We ran DFT (r2SCAN) on an O atom (bonded to 3 In and 1 Ga; 3.14 Å from the defect) at interstitial H (charge -1; as H on metal; nearest metals Zn at 1.8 Å, Zn at 2.0 Å, Ga at 2.0 Å, Ga at 2.8 Å and Zn at 3.1 Å) in amorphous InGaZnO4 quenched at 3 K/ps (remark: not checked against measurements; a learned potential made the glass; usually not the lowest form at this charge; without the cell's charged background, about 0.2 eV higher per unit of positive charge; with the core hole its sign may differ) and found that its initial-state O 1s binding energy relative to the average for oxygen in the defect-free film is 0.03 eV and its change in the atom's initial-state O 1s binding energy on introducing the defect is -0.04 eV.